r²SCAN run on reconstructed bare monoclinic HfO2(001) with O then replaced by S at 2.8 per nm², recoil ejection of HfS from the surface, kick along the outward surface normal applied to HfS as a unit, bridging ligands included, 4 Hf-O, 1 Hf-S and 1 S-Hf surface bonds, Hf 1.16 Å beneath the topmost atom, 1.06 nm² supercell, T = 0 K (remark: not checked against measurements) finished: unrelaxed binding energy of HfS (cost of removal as a neutral unit, all atoms fixed) = 19.49 eV